Calculated properties

When Ca3Pt3Al8 (C2/m) is calculated with r2SCAN, the total DOS at the Fermi energy calculated with SOC is 0.28 per eV per atom and the spin-orbit-corrected cohesive energy E$_{coh}$ is 4.37 eV per atom. When Mo$_2$CrTe$_4$Se$_2$ (No. 160) is calculated with r2SCAN+rVV10, the total DOS at the Fermi energy calculated with SOC is 0.24 per eV per atom.